DFT results

formula	symmetry	functional	γ_surf [J m-2]
(1 0 1)-oriented monoclinic Y2Ir2Ga surface	C2/c	r²SCAN	1.30